Computed values

crystal & symmetry & case & theory & remark & result \\
\hline
corundum-type Ga$_2$O$_3$ & - & V$_{\mathrm{Ga}}$ (q = 0) defect, 40-atom cell & PBEsol & - & net spin moment of the cell 3 μB; largest spin moment on one atom 0.388 μB \\
ordered Mg$_{0.8}$Zn$_{0.2}$O & #166 & N$_{\mathrm{O}}$ defect (site 3 of 3), 1 in 20 & r2SCAN & - & net spin moment of the cell 1 μB; largest spin moment on one atom 0.496 μB \\
1:2 ordered perovskite Ba$_3$MgNb$_2$O$_9$ & - & V$_{\mathrm{O}}$ (q = 0) defect (next to 1 Mg and 1 Nb), 30-atom cell & r2SCAN & doubtful: the moment doesn't fit the electron count, so bands are partly filled on this k-mesh & net spin moment of the cell 1.489 μB; largest spin moment on one atom 0.464 μB \\
In$_2$GaSbAs$_2$ & #156 & Ge$_{\mathrm{Ga}}$ defect (next to 3 As and 1 Sb), 1 in 6 & r2SCAN & doubtful & net spin moment of the cell 0.111 μB; largest spin moment on one atom 0.014 μB \\
delafossite CuInO$_2$ & #166 & Co$_{\mathrm{In}}$ defect, 1 in 7 & BLYP & - & net spin moment of the cell 3.988 μB; largest spin moment on one atom 2.775 μB \\
bcc Fe & Im-3m & Ni substituting for Fe, 1 in 32 & PBEsol & doubtful & net spin moment of the cell 67.69 μB \\
ordered Ge$_{0.25}$Si$_{0.75}$O$_2$ & #5 & V$_{\mathrm{Si}}$ (q = 0) defect (site 2 of 2), 24-atom cell & r2SCAN & - & net spin moment of the cell 4 μB \\
ordered Sn$_{1.5}$Ge$_{1.5}$N$_4$ & #146 & C$_{\mathrm{N}}$ defect (next to 3 Sn), 1 in 16 & PBEsol & - & net spin moment of the cell 1 μB; largest spin moment on one atom 0.356 μB \\